DFT results

* In₆Sn (C2/m), (001) in-plane biaxial strain of +1.5%: PBE (remark: doubtful: the k-mesh, or the interpolation on it, may be too coarse) density of states N(E) averaged over approximately EF ± 0.2 eV 0.442 states/eV per atom
* ZrPtSe₄ (P2/m), [100] axis strained by +3%, remaining dimensions unchanged: PBE+D3(BJ) total energy per atom referenced to zero strain 2.475 meV per atom, σ_uniaxial (tensile > 0) 1.139 GPa